Calculated properties

r2SCAN50 run on GaBP2 [No. 160], +3% biaxial (0001) strain at constant perpendicular cell length finished: calculated Eg^dir = 4.057 eV
GGA-PBEsol run on BaTi2O5 [No. 5] finished: calculated Eg^dir = 2.599 eV
DD-r2SCANH+SOC run on SbGaTe3 [No. 11] finished: calculated Eg^dir = 0.696 eV
HSE06 hybrid DFT run on Cd4Mg3Se2Te5 [R3m], on the lattice of Hg4Mg3Se2Te5 finished: calculated Eg^dir = 1.481 eV
mBEEF run on In2AlAs2Sb [No. 119], 3 GPa finished: calculated Eg^dir = 0.638 eV
PBE0 run on ScInSb2S6 [R3m], +3% biaxial strain in the (0001) plane finished: calculated Eg^dir = 1.720 eV
GW (G0W0@HSE06) run on CsInSe2 [No. 15] finished: calculated Eg^dir = 3.746 eV
GGA-PBEsol run on BeCdGeS3O [No. 1], (010)-plane biaxial strain: -2% finished: calculated Eg^dir = 1.913 eV
MN12-SX run on Tl3VO4 [No. 44], uniaxial strain ε = -1.5% along [100] finished: calculated Eg^dir = 3.760 eV
HISS run on ZnSc2SnN4 [No. 82] finished: calculated Eg^dir = 4.625 eV
HSE06 hybrid DFT run on BaCa3ZnTe5 [No. 8] finished: calculated Eg^dir = 2.183 eV, hole eff. mass (directional harmonic avg.) = 0.390 m0
HISS+SOC run on K2CdSnS4 [No. 82], 2 GPa finished: calculated Eg^dir = 3.373 eV